Crystal, Space group, Theory, Result
ErSCl, Pmmn, r2SCAN+rVV10, me* 0.75 m0
LaHfZn17, "R3m, #160", r²SCAN, width of the energy range where the principal components of Re ε differ in sign 0.00 eV; ⟨ε2^inter⟩ (800–2500 nm) 48
CuAu6, P4/mmm, r²SCAN, dNN(Au–Au) 2.80 Å; dNN(Cu–Au) 2.81 Å
IrPtZn6, "Pmm2, #25", r²SCAN, Ir-5d N(EF) per eV per Ir atom 0.49; Pt-5d N(EF) per eV per Pt atom 0.20; Zn-3d N(EF) per eV per Zn atom 0.008